First-principles data

Compound; Symmetry; System; Functional; Result
wolframite-type indium tantalate; -; -; r2SCAN; "D_calc 8.23 g/cc; energy above the convex hull of competing phases -58 meV per atom; cohesive energy 6.25 eV/atom"
rock-salt InAs; Fm-3m; -; PBE; net magnetic moment μ 0.00 μB per atom
Ca2Sn; Pnma; -; r2SCAN; volume per atom 31.9 Å^3/atom
monoclinic CoVO₄; P2/c; spin polarization neglected; r2SCAN; formation energy from the elements -1.95 eV/atom
orthorhombic LiOsO₂F₂; Pnc2; -; r2SCAN; "D_calc 6.97 g/cc; energy above the convex hull of competing phases 72 meV per atom; cohesive energy 4.79 eV/atom"
monoclinic Na₃Cu₂As₂; Pm; -; r2SCAN; "D_calc 3.50 g/cc; energy above the convex hull of competing phases 141 meV per atom; cohesive energy 2.68 eV/atom; Fermi-level density of states 0.55 per eV per atom"
cubic arsenic pentoxide; I2₁3; -; HSE06; net magnetic moment μ 0.00 μB per atom
hexagonal SrZnSn; P6̄m2; -; r2SCAN; net magnetic moment μ 0.00 μB per atom